At the r2SCAN+rVV10 level, the Sr-Zn-Al compound Sr2ZnAl [R3m] shows a fractional change in magnetic moment per fractional change in volume of -1.67 and a bulk modulus −V(∂P/∂V) of 19.9 GPa.
According to r²SCAN, Ca2MnRh3Ge4 (calcium manganese rhodium germanide) [P-4m2] has a fractional change in magnetic moment per fractional change in volume of 0.64 and a bulk modulus −V(∂P/∂V) of 108 GPa.
According to r²SCAN, the Ti-V-Pd compound Ti3V3Pd2 [Pmm2] has a fractional change in magnetic moment per fractional change in volume of 5.72 and a bulk modulus −V(∂P/∂V) of 152 GPa.
According to r²SCAN, ScCoSb (scandium cobalt antimonide) [F-43m] has a fractional change in magnetic moment per fractional change in volume of 4.74 and a bulk modulus −V(∂P/∂V) of 92.5 GPa.
According to r²SCAN, mu-Fe7W6 has a fractional change in magnetic moment per fractional change in volume of 2.15 and a bulk modulus −V(∂P/∂V) of 221 GPa.
According to r²SCAN, Ba4Nb4O11 (barium niobium oxide) [Cmmm] has a fractional change in magnetic moment per fractional change in volume of 1.24 and a bulk modulus −V(∂P/∂V) of 156 GPa.
At the r²SCAN level, FeCo3Al4 [P4/mmm] shows a fractional change in magnetic moment per fractional change in volume of 2.91 and a bulk modulus −V(∂P/∂V) of 161 GPa.
According to r²SCAN, CoB [I41/amd] has a fractional change in magnetic moment per fractional change in volume of 2.56 and a bulk modulus −V(∂P/∂V) of 307 GPa.